Simulation summary

Formula, System, Functional, Remark, Result
Ta in place of one Rh atom 4.3 Å below the Rh(111) surface, -, RPBE on rescaled rev-vdW-DF2 geometries, the same calculation in rev-vdW-DF2 missed its lab check on pure metals, substitution energy of Ta for Rh relative to bulk Ta and bulk Rh -2.06 eV
substitutional Pt on the W site in amorphous W₂N, site-averaged, PBEsol on r2SCAN geometries, not checked against measurements; a learned potential made the glass, substitutional energy with respect to bulk platinum and bulk tungsten -0.46 eV